DFT results

strontium lutetium oxide Sr₃Lu₄O₉ (R3), electrons in the conduction band by HSE06 with spin–orbit coupling -> Seebeck coefficient at 600 K and a carrier concentration of 1e+18 cm⁻³ -471 μV/K, Seebeck coefficient at 600 K and a carrier concentration of 1e+19 cm⁻³ -276 μV/K, Seebeck coefficient at 600 K and a carrier concentration of 1e+20 cm⁻³ -108 μV/K
tantalum cobalt aluminum antimonide Ta₂Co₂AlSb (I-42d), at 300 K by r2SCAN -> lattice thermal conductivity κL 17 W/m·K, monoisotopic lattice thermal conductivity 17 W/m·K, κL at 100 nm grain size 8.5 W/m·K, lattice thermal diffusivity αL 7.5 mm²/s, volumetric heat capacity at constant volume 2.29 MJ/(m³ K), specific-heat-weighted anharmonic phonon linewidth in percent of frequency 0.53
thulium nickel arsenide Tm₂NiAs₂ (P6₃/mmc) by r2SCAN -> Ni–As nearest-neighbor distance 2.33 Å, Tm–As nearest-neighbor distance 2.85 Å
strontium calcium tungsten nitride SrCa₂WN₄ (Pbca) by HSE06 -> ε∞ 4.65, refractive index n 2.16, double refraction 0.040, sub-gap reflectivity R 0.134, clamped-ion polarisability 17.5 Å³ per formula unit